Calculated properties

Compound & Case & Method & Remark & Zinc-67 quadrupolar coupling C_Q [MHz] & Asymmetry parameter η of the electric field gradient tensor \\
\hline
amorphous Ga-Zn oxide (Ga:Zn = 1:1) & Zn atom (with a share of the trapped electrons; neighbours O at 1.97, 2.11 and 2.30 Å; nearest metal Ga at 2.44 Å; 2.33 Å from the defect) at interstitial H (charge -1; as a hydroxyl; nearest metals Zn at 2.2 Å, Zn at 2.3 Å, Ga at 2.4 Å, Ga at 2.5 Å and Zn at 2.6 Å) & HSE06 on r2SCAN geometries & such values missed their lab check; a learned potential made the glass; metals trap two of the electrons; includes a lasting rearrangement of the glass & -30.0 & 0.48 \\